When cesium hexafluoroosmate(V) (R-3m, no. 166) is calculated with DFT-HSE06, the theoretical VBM–CBM gap is 3.71 eV.
We ran rSCAN on Li3SbSe4 (P-43m, no. 215) and found that its theoretical VBM–CBM gap is 2.10 eV.